Nb$_{4}$C$_{2}$SbP (P$\bar{6}$m2); r²SCAN; average interband ε₂ between 800 and 2500 nm: 39